With RPBE//rev-vdW-DF2, we obtain for the reaction Ir(C2H4)2(acac)* → Ir(CH3C(O)CC(CH3)O)(C2H4)2* + H* on Ir(111) (acac: acetylacetonate) (remark: it probably has a faster way to split; the reactant is unbound in this method, so this means little) an activation energy from the adsorbed reactant of 0.61 eV.